DFT results

the KPb₄B₃N₆(110) surface in Im3̄m, #229 was studied in r²SCAN (remark: perhaps lowered by a distortion), where its surface energy equals 0.18 J/m^2.